First-principles data

| formula | case | theory | remark | ground-state O partial charge from intrinsic atomic orbitals [e] |
|---|---|---|---|---|
| SiO2/Si(001) under 1.5% biaxial compressive strain | O atom (bonded to 2 Si at 1.61 Å with an angle of 134°; 2.7 Å into the amorphous SiO2 from the interface) in a stack | HSE06 | one small model of the interface | -0.93 |
| HfO2 on Si(110) with an interfacial SiO2 layer | O atom (bonded to 1 Si at 1.62 Å and 1 Hf at 2.03 Å with an angle of 124°; 2.9 Å from the defect's centre; 0.8 Å into the amorphous HfO2 from the SiO2/HfO2 interface nearest the channel's upper face) at an O vacancy (charge 0; 1.6 Å into the amorphous SiO2 from the SiO2/HfO2 interface nearest the channel's upper face) in a stack | HSE06 | one small model of the interface | -0.89 |
| amorphous Al2O3/amorphous In3GaZn2O8 heterostructure | O atom (bonded to 1 Ga at 1.84 Å, 1 Zn at 2.01 Å and 2 In at 2.24 to 2.30 Å; 4.9 Å into the amorphous In3GaZn2O8 from the interface) in a stack | HSE06 | one small model of the interface | -0.90 |
| monoclinic HfO2(001)/amorphous SiO2 stack | O atom (bonded to 1 Si at 1.57 Å and 1 Hf at 1.95 Å with an angle of 165°; 2.6 Å from the defect's centre; 0.7 Å into the amorphous SiO2 from the interface) at an O vacancy (charge -2; 1.8 Å into the monoclinic HfO2 from the interface) in a stack | HSE06 | one small model of the interface | -0.83 |
| SiO2 (amorphous) on Ga2O3(010) (β phase) | O atom (bonded to 3 Ga at 1.79 to 1.94 Å; 1.0 Å into the β-Ga2O3 from the interface) in a stack | HSE06 | one small model of the interface | -0.78 |
| Al2O3 on cation-terminated In0.5Ga0.5As(001) | O atom (bonded to 3 Al at 1.73 to 1.82 Å; 4.6 Å from the defect's centre; 4.2 Å into the amorphous Al2O3 from the interface) at an O vacancy (charge 0; 3.3 Å into the amorphous Al2O3 from the interface) in a stack | HSE06 | one small model of the interface; the alloy is an ordered stand-in | -0.92 |
| amorphous Al2O3 on amorphous InGaZnO4 | O atom (bonded to 1 H at 0.99 Å, 1 Ga at 1.88 Å and 1 In at 2.23 Å; bonded to the added H; 3.8 Å into the amorphous InGaZnO4 from the interface) at interstitial H (charge +1; 4.7 Å into the amorphous InGaZnO4 from the interface) in a stack | HSE06 | one small model of the interface; includes a wider rearrangement of the stack | -0.75 |
| amorphous HfO2/amorphous In3GaZn2O8 heterostructure | O atom (bonded to 1 Ga at 1.82 Å, 2 Zn at 2.04 to 2.09 Å and 1 In at 2.11 Å; 6.9 Å into the amorphous In3GaZn2O8 from the interface) in a stack | HSE06 | one small model of the interface | -0.99 |
| bilayer model 2 of a-SiO2 on top of a-InGaZnO4 | O atom (bonded to 1 H at 0.99 Å, 1 Zn at 1.94 Å and 2 In at 2.15 to 2.35 Å; bonded to the added H; 4.8 Å into the amorphous InGaZnO4 from the interface) at Mg on Ga's site with added H (charge 0; 4.3 Å into the amorphous InGaZnO4 from the interface) in a stack | HSE06 | one small model of the interface | -0.83 |
| amorphous ZrO2/amorphous Al2O3 heterostructure | O atom (bonded to 3 Zr at 2.05 to 2.17 Å; 2.3 Å from the defect's centre; 0.8 Å into the amorphous ZrO2 from the interface) at interstitial H (charge -1; 0.1 Å into the amorphous Al2O3 from the interface) in a stack | HSE06 | one small model of the interface | -0.75 |
| amorphous Al2O3/amorphous SiO2 heterostructure | O atom (bonded to 3 Al at 1.75 to 2.14 Å; 3.6 Å from the defect's centre; 1.2 Å into the amorphous Al2O3 from the interface) at interstitial H (charge -1; 0.5 Å into the amorphous Al2O3 from the interface) in a stack | HSE06 | one small model of the interface; includes a wider rearrangement of the stack | -0.91 |
| 4H-SiC with SiO2 films on its polar faces (model 2) | O atom (bonded to 2 Si at 1.63 Å with an angle of 128°; 5.2 Å into the amorphous SiO2 from the interface at the Si face (0001) of 4H-SiC) in a stack | HSE06 | one small model of the interface | -0.91 |